Ga₄Cu₃IrSr₂ (space group No. 115), neutral Ir self-interstitial, 30-site supercell, all Δμ = 0 relative to the elemental phases / SevenNet-l3i5 (machine-learned potential) / ΔE_f: 1.05 eV
PtAs (space group No. 164), neutral vacancy on the Pt sublattice, supercell of 36 atoms, under arsenic-rich conditions / GGA-PBEsol / ΔE_f: 1.77 eV
SnInNi₃S₂ (space group No. 166), neutral Sn antisite on the In site, 28-site supercell, all Δμ = 0 relative to the elemental phases / LDA (remark: doubtful: it includes the strain energy of another functional's geometry) / ΔE_f: 0.17 eV
Zn₆Au₄Sr (space group No. 187), neutral vacancy on the Zn sublattice (11-fold site), 33-site supercell, all Δμ = 0 relative to the elemental phases / vdW-DF-cx (remark: doubtful: it includes the strain energy of another functional's geometry) / ΔE_f: 1.41 eV
InMg₄Sr₂Ge₃ (space group No. 115), neutral vacancy on the Ge sublattice (4-fold site), 30-site supercell, all Δμ = 0 relative to the elemental phases / PET-OMAD-S (machine-learned potential) / ΔE_f: 1.29 eV
Ag₆Ca₅Sr (space group No. 10), neutral Sr antisite on the Ca site (site 2 of 3), 24-site supercell, all Δμ = 0 relative to the elemental phases / BLYP (remark: doubtful: it includes the strain energy of another functional's geometry) / ΔE_f: 0.20 eV
Sn₂Ga₃FeSc₃ (space group No. 189), neutral Fe antisite on the Sn site, 27-site supercell, all Δμ = 0 relative to the elemental phases / r²SCAN+rVV10 / ΔE_f: 2.04 eV
Nb₄TaSi₃ (space group No. 15), neutral Nb antisite on the Ta site, 32-site supercell, all Δμ = 0 relative to the elemental phases / SOGGA (remark: doubtful: it includes the strain energy of another functional's geometry) / ΔE_f: -0.12 eV
InAl4AsSb4 (space group R3m), neutral Al-on-As antisite, 70-atom cell, from the pure elements / SCAN+rVV10 (remark: doubtful: it includes the strain energy of another functional's geometry) / ΔE_f: 2.43 eV
Pd₄Zr₃Sb₄ (space group No. 1), neutral vacancy on the Zr sublattice (11-fold site), 33-site supercell, all Δμ = 0 relative to the elemental phases / r²SCAN / ΔE_f: 2.94 eV
PbZnS2 (space group P3m1), neutral Pb vacancy (3-fold site), 32-atom cell, from the pure elements / LDA (remark: doubtful: it includes the strain energy of another functional's geometry) / ΔE_f: 3.29 eV
In₃AgZr₅ (space group No. 193), neutral In antisite on the Ag site, 36-site supercell, all Δμ = 0 relative to the elemental phases / BLYP (remark: doubtful: it includes the strain energy of another functional's geometry) / ΔE_f: -0.18 eV